Simulation summary

We ran PBEsol at r2SCAN's lattice on a Si dopant on a La site next to a Si dopant on a La site in hexagonal La2O3 (space group P-3m1) (q = 0, point group C1, approximately Cs) and found that its mean bond length d_Si–O over 4 bonds of the defect Si that forms the shortest single Si–O contact is 1.668 Å and its average distance to 2 neighbouring O atoms from the defect Si whose closest O is further away is 1.738 Å.

We ran r²SCAN on Si on Ga's site next to Zn on Ga's site in beta-Ga2O3 (space group C2/m) (charge 0, at a 4-fold site of Ga, C1 symmetry) and found that its mean Si–O distance (defect Si to 4 O neighbours) is 1.650 Å and its net spin magnetic moment is 0 Bohr magnetons.